{"compound": "Ti4VFe3", "space_group": "P4/mmm", "method": "r²SCAN", "plasma frequency [eV]": 2.91, "rms Fermi velocity [×10⁵ m/s]": 2.75, "resistivity times mean free path [×10⁻¹⁶ Ω m²]": 19.3, "lowest plasma frequency [eV]": 2.28, "highest plasma frequency [eV]": 3.17, "resistivity times mean free path along best axis [×10⁻¹⁶ Ω m²]": 16.0}